When rock-salt PbSe [Fm-3m] (-2.4% uniaxial strain parallel to [111]) is calculated with B3LYP, the calculated smallest direct gap is 1.413 eV, the strain energy is 2.967 meV per atom and the σ_uniaxial (tensile > 0) is -1.182 GPa. In experiments on unstrained PbSe (rocksalt, Fm-3m), the smallest direct gap is 0.29 eV (300 K).